{"formula": "copper", "sg": "#225", "case": "atomic fluorine adsorbed on the (100) surface, unreconstructed, with the step along [011], on the vicinal (9 -1 1) surface with terraces 11.4 Å wide, one F per 7.6 Å of step, with F in the terrace's middle, bonded to 2 Cu of the terrace", "xc": "r2SCAN+rVV10 on rescaled PBEsol geometries", "remark": "not checked against measurements", "relative energy ΔE with respect to the most favorable terrace site [eV]": 0.05}